Computed values

orthorhombic ZnAlNO [Pmc21] / TASK / directional harmonic mean hole mass ⟨1/mh*⟩⁻¹ 0.996 m_e
rhombohedral InGa3P2As2 [R3m], at 8 GPa / GGA-PBEsol / directional harmonic mean hole mass ⟨1/mh*⟩⁻¹ 0.188 m_e / Voigt–Reuss–Hill shear modulus 41.62 GPa / E_VRH 110.3 GPa / C11 167.7 GPa / C12 74.42 GPa
hexagonal carbon dioxide [P6222] / mTASK (remark: doubtful) / directional harmonic mean hole mass ⟨1/mh*⟩⁻¹ 1.694 m_e
monoclinic C7H8S [P21] / rVV10 / directional harmonic mean hole mass ⟨1/mh*⟩⁻¹ 6.272 m_e